Task: estimate the r2SCAN result for In4NP3 [#25].
Answer: lattice parameter along the a axis 4.008 Å, lattice constant b 8.092 Å and unit-cell parameter c 5.629 Å

Q: What does r²SCAN+D3(BJ) give for a neutral O vacancy (next to 1 Ta and 1 Ti) in Sr4TaTi3O12 [#229] (40-atom cell, from the pure elements)?
A: The defect formation enthalpy ΔHf is 6.79 eV.

Task: estimate the r2SCAN result for C substituting for N (site 2 of 3) in wurtzite-derived Zn3MoN4 (1 in 16).
Answer: total spin magnetic moment of the cell 1 μ_B and largest on-site spin moment 0.256 μ_B

Task: estimate the r2SCAN result for a VPd5Au2(1 0 0) slab [#139] (9.8 Å film).
Answer: density of states within about 0.2 eV of the Fermi energy 0.708 states/eV per atom, spin polarization near EF 40.85 % and largest on-site spin moment 1.698 μ_B

Q: What does MACE-MPA-0 (machine-learned potential) give for Nb4Co3Ni3Al2 [#6]?
A: The shear modulus (VRH average) is 73.44 GPa, the VRH Young's modulus is 194.9 GPa, the maximum zone-centre vibrational frequency of the computational cell is 404.2 1/cm, the isotropic Poisson ratio (VRH) is 0.327, the longitudinal sound velocity vl (polycrystalline) is 5.954 km/s and the transverse acoustic velocity vT in polycrystalline form is 3.018 km/s.

Q: What does PBEsol give for the (010) surface of PtSbAs [P21/c] (9.4 Å film)?
A: The surface energy is 1.09 J m-2.

Q: What does r2SCAN give for Ti3IrRh2 [#123]?
A: The formation energy per atom is -0.85 eV/atom.

Task: estimate the revTPSS result for Mo substituting for Ti (site 3 of 3) in Ti5Ir3 [#123] (1 in 20).
Answer: density of states within about 0.4 eV of the Fermi energy 0.814 states/eV per atom

Q: What does HSE06 give for Mn substituting for Cu (site 1 of 2) in Cu3PS4 [Pmn21] (1 in 12) (remark: doubtful: it includes the strain energy of another functional's geometry)?
A: The ΔE_sub is 0.28 eV.

Task: estimate the r²SCAN+D3(BJ) result for an YB(1 0 0) slab [#63] (3.5 Å film).
Answer: E_vac − EF 2.68 eV

Task: estimate the r²SCAN+SOC result for La3As2S [#164].
Answer: density of states within about 0.2 eV of the Fermi energy 0.324 states/eV per atom

Q: What does mTASK give for Al substituting for Sn in KSn2I5 [Fmmm] (1 in 8)?
A: The total spin magnetic moment of the cell is 1 μ_B and the largest on-site spin moment is 0.286 μ_B.

Task: estimate the PBEsol result for Ga substituting for Ge (site 4 of 5) in SnGe8Si3 [#5] (1 in 24).
Answer: computed HOMO-LUMO gap 0.000 eV

Task: estimate the HSE03 result for an atomically thin sheet of ordered Hf0.25Zr0.75S2 [#10] (2 layers).
Answer: EA 5.19 eV

Task: estimate the r2SCAN result for a HfZrSn(10-10) slab [#189] (6.7 Å film).
Answer: computed VBM–CBM gap 0.00 eV

Q: What does vdW-DF-C09 give for the (11-20) surface of PtAgCu5Al [R3m] (8.3 Å film)?
A: The E_vac − EF is 4.75 eV.